{"compound": "TlInCl2", "space_group": "P4mm", "method": "r2SCAN+rVV10", "energy offset between the first and second valence bands [eV]": 1.15}
{"compound": "trigonal In2AlF9", "space_group": "P321", "method": "r²SCAN", "energy offset between the first and second valence bands [eV]": 0.00}